CaV2O6 (space group C2/c, No. 15) was studied in r2SCAN, where its vibrational free energy at 50 K equals 74 meV atom⁻¹, its vibrational free energy at 100 K equals 71 meV atom⁻¹, its vibrational free energy at 200 K equals 60 meV atom⁻¹, its vibrational free energy at 298 K equals 42 meV atom⁻¹, its vibrational free energy at 600 K equals -48 meV atom⁻¹ and its vibrational free energy at 1000 K equals -221 meV atom⁻¹. Within r2SCAN, LaYO2(O2) (space group Cm, No. 8) is found to have an elastic tensor component C11 of 198 GPa, an elastic tensor component C12 of 128 GPa, an elastic tensor component C13 of 97.3 GPa, an elastic tensor component C22 of 212 GPa, an elastic tensor component C23 of 108 GPa and an elastic tensor component C33 of 202 GPa. Within r2SCAN, Ti5Si4 (space group Pnma, No. 62) is found to have a thermal pressure slope ∂Pth/∂T along a at 300 K of 3.5 MPa/K, a thermal pressure slope ∂Pth/∂T along b at 300 K of 3.6 MPa/K and a ∂Pc/∂T at constant strain at 300 K of 3.6 MPa/K. MoTe2 (space group P-6m2, No. 187) was studied in r2SCAN and r2SCAN+rVV10 (remark: signs depend on the cell's orientation), where its ionic contribution to the electro-optic coefficient r22 equals -0.03 pm/V. Within PBEsol, Rh2Ga9 (space group Pc, No. 7) is found to have an unscreened plasma frequency of 3.1 eV, a square root of the mean-square Fermi velocity of 0.50 ×10⁶ m/s, an ω_log of 11 meV, a λ-weighted rms phonon frequency √⟨ω²⟩ of 14 meV, a product λ⟨ω²⟩ of electron-phonon coupling strength and mean-square phonon energy of 110 meV² and a phonon energy at which the cumulative electron-phonon coupling λ(ω) reaches half its total of 11 meV. Within r2SCAN+U and HSE06, TbNi(SO4)(OH)3 (space group P212121, No. 19) is found to have a low-frequency dielectric constant of 7.5. LaV(PO4)2 (space group C2) was studied in HSE06, where its electronic dielectric constant equals 3.15, its refractive index (RI) equals 1.77, its birefringence Δn equals 0.062, its reflectivity below the band gap equals 0.078 and its electronic polarizability volume equals 15.1 Å³ per formula unit. Within r2SCAN, MgZrNi2Sb2 (space group I-42d, No. 122) is found to have a constant-volume specific heat (Cv, 298 K) of 0.294 J g⁻¹ K⁻¹. Electrons in Ba2PdH4 (space group Pnma) was studied in HSE06 + spin-orbit coupling, where its absolute Seebeck coefficient S(T = 900 K) at doping level N = 1e+18 cm⁻³ equals -736 μV/K, its absolute Seebeck coefficient S(T = 900 K) at doping level N = 1e+19 cm⁻³ equals -538 μV/K, its absolute Seebeck coefficient S(T = 900 K) at doping level N = 1e+20 cm⁻³ equals -342 μV/K and its absolute Seebeck coefficient S(T = 900 K) at doping level N = 1e+21 cm⁻³ equals -163 μV/K. BaV2(P2O7)2 (space group C2/c, No. 15) was studied in r2SCAN+U and HSE06, where its wavenumber of the highest-lying longitudinal polar phonon equals 1242 cm-1. Within r2SCAN, α-B is found to have an rms vibrational amplitude of boron along a single axis at T = 0 K of 0.050 Å. Within HSE06, CoS6F2 (space group P-1, No. 2) is found to have an electronic dielectric constant of 4.40, a refractive index (RI) of 2.10, a birefringence Δn of 0.357, a reflectivity below the band gap of 0.126 and an electronic polarizability volume of 20.4 Å³ per formula unit. Within r2SCAN + spin-orbit coupling, ordered Hg0.75Cd0.25S (space group I-42m, No. 121) (remark: The undoped crystal's own electrons and holes change the coefficient by 10 μV/K or more up to 10¹⁸ per cm³ at 300 K, up to 10¹⁹ at 600 K and up to 10²⁰ at 900 K, and the second set's often at heavier doping and lower temperature too. Those values, of which some even have their sign reversed, hang on the gap, and on giving electrons and holes the same relaxation time. r2SCAN usually makes a gap too narrow. HSE06 gives these bands a gap of 0.82 eV) is found to have a ratio of a-axis electrical conductivity to relaxation time at 300 K without doping of 0.035 ×10¹⁸ per Ω m s, a ratio of a-axis electrical conductivity to relaxation time at 600 K without doping of 0.50 ×10¹⁸ per Ω m s, a ratio of a-axis electrical conductivity to relaxation time at 900 K without doping of 1.5 ×10¹⁸ per Ω m s, an undoped electrical conductivity over relaxation time along the c axis at 300 K of 0.034 ×10¹⁸ per Ω m s, an undoped electrical conductivity over relaxation time along the c axis at 600 K of 0.50 ×10¹⁸ per Ω m s and an undoped electrical conductivity over relaxation time along the c axis at 900 K of 1.4 ×10¹⁸ per Ω m s. Y2Ni2In (space group Cmmm) was studied in r2SCAN, where its vibrational free energy at 50 K equals 24 meV atom⁻¹, its vibrational free energy at 100 K equals 19 meV atom⁻¹, its vibrational free energy at 200 K equals -4 meV atom⁻¹, its vibrational free energy at 298 K equals -39 meV atom⁻¹, its vibrational free energy at 600 K equals -189 meV atom⁻¹ and its vibrational free energy at 1000 K equals -447 meV atom⁻¹. Positive charge carriers (holes) in SrYAgSeS2 (space group Cmcm, No. 63) was studied in r2SCAN + spin-orbit coupling, where its peak relaxation-time-normalized power factor at 300 K equals 9.4 ×10¹⁰ W/(m K² s), its peak relaxation-time-normalized power factor at 600 K equals 24 ×10¹⁰ W/(m K² s) and its peak relaxation-time-normalized power factor at 900 K equals 35 ×10¹⁰ W/(m K² s). Zr2MoO6 (space group P-1) (at 300 K) was studied in r2SCAN+U, where its κ_lat equals 18 W m-1 K-1, its phonon thermal conductivity of the isotopically pure crystal equals 18 W m-1 K-1, its lattice thermal conductivity of a polycrystal with 100 nm grains equals 11 W m-1 K-1, its lattice contribution to the thermal diffusivity equals 6.4 mm²/s, its heat capacity at constant volume (Cv) equals 2.75 MJ/(m³ K) and its heat-capacity-weighted anharmonic linewidth (% of frequency) equals 1.4. KSmSe2 (space group R-3m, No. 166) (T = 300 K) was studied in r2SCAN+rVV10, where its median group velocity of heat-carrying phonons along the direction of lowest thermal conductivity equals 0.96 km/s and its median τph (heat carriers, lowest-κ direction) equals 12 ps. Ba3GaS4Br (space group Pnma) (at 300 K) was studied in r2SCAN+rVV10, where its lattice thermal conductivity κL of an individual 100 nm crystallite along the a axis equals 0.60 W m-1 K-1, its lattice thermal conductivity along the b axis within a single 100 nm grain equals 0.77 W m-1 K-1 and its intragranular κ_lat along the c axis (grain size 100 nm) equals 0.62 W m-1 K-1. HoSeF (space group Pnma, No. 62) was studied in r2SCAN (remark: 4f levels left out), where its calculated energy band gap equals 3.26 eV. AgAlSeS (space group Cc, No. 9) was studied in r2SCAN, where its elastic tensor component C46 equals -1.8 GPa. Cd 3d in ordered Mg0.5Cd0.5Te (space group I-42d, No. 122) (reference: cadmium, in space group 194) was studied in r2SCAN, where its BE relative to the VBM equals 404.43 eV, its XPS binding energy shift equals -0.77 eV, its initial-state CLS equals -1.69 eV and its final-state contribution to the CLS equals 0.93 eV. MgCdSi2As4 (space group I-4, No. 82) was studied in r2SCAN, where its elastic tensor component C11 equals 105 GPa, its elastic tensor component C12 equals 48.3 GPa, its elastic tensor component C13 equals 54.5 GPa, its elastic tensor component C33 equals 83.6 GPa, its elastic tensor component C44 equals 46.8 GPa and its elastic tensor component C66 equals 40.8 GPa. BiAlS3 (space group P21/c) (at 300 K) was studied in r2SCAN+rVV10, where its median mean free path of heat-carrying phonons equals 37 nm, its median vg (heat carriers) equals 1.9 km/s and its median lifetime of heat-carrying phonons equals 20 ps. Within r2SCAN, Cd3Al2Si3O12 garnet is found to have a maximum phonon frequency of 1004 cm-1, a phonon band centre of 451 cm-1, an equivalent Debye temperature for the first phonon frequency moment of 866 K, a widest gap in the phonon density of states of 166 cm-1, a ZPE of 83.9 meV atom⁻¹ and a constant-volume specific heat (Cv, 298 K) of 0.507 J g⁻¹ K⁻¹. stannite Cu2MgSnSe4 was studied in r2SCAN (remark: without LO-TO splitting), where its highest-frequency Γ mode without LO–TO splitting equals 296 cm-1. Sc2TeO6 (space group P321, No. 150) was studied in r2SCAN, where its Kurtz–Perry effective second-harmonic generation coefficient dKP equals 0.28 pm/V, its maximum SHG coefficient d for parallel pump and harmonic polarizations equals 0.41 pm/V and its Miller's delta equals 0.010 pm/V. Within r2SCAN+U, Zn2Al3CrO8 (space group R-3m, No. 166) (T = 300 K) is found to have a cubic-to-harmonic force ratio in percent at classical thermal displacements of 13, a four-phonon scattering as a percentage of all scattering of heat-carrying phonons of 3 and a percentage of κ_lat carried by phonon coherences of 2. Within r2SCAN, BaGd2O4 (space group Pnma, No. 62) (T = 600 K) is found to have a cubic-to-harmonic force ratio in percent at classical thermal displacements of 22, a four-phonon scattering as a percentage of all scattering of heat-carrying phonons of 11 and a percentage of κ_lat carried by phonon coherences of 22. Within r2SCAN, ordered Sn0.125Ge0.875 (space group P-43m, No. 215) (T = 300 K) is found to have a median mean free path of heat-carrying phonons of 310 nm, a median vg (heat carriers) of 2.6 km/s and a median lifetime of heat-carrying phonons of 110 ps. sodalite-type Ca4Al6O13 was studied in r2SCAN, where its largest component of the Pockels tensor equals 0.89 pm/V, its maximum electro-optic figure of merit n³r equals 3.74 pm/V, its maximum electro-optic figure of merit n³r/ε (ε along the field) equals 0.59 pm/V and its refractive index (RI) equals 1.612. Within r2SCAN, DyP5 (space group P21/m, No. 11) is found to have an electronic dielectric constant of 11.6, an ionic permittivity of 1.96, a refractive index (RI) of 3.40, a birefringence Δn of 0.187, a reflectivity below the band gap of 0.297 and an electronic polarizability volume of 22.7 Å³ per formula unit. LiSrSbS3 (space group P21/c, No. 14) was studied in r2SCAN, where its rms vibrational amplitude of lithium along a single axis at T = 298 K equals 0.171 Å, its rms vibrational amplitude of strontium along a single axis at T = 298 K equals 0.117 Å, its rms vibrational amplitude of antimony along a single axis at T = 298 K equals 0.112 Å and its rms vibrational amplitude of sulfur along a single axis at T = 298 K equals 0.123 Å.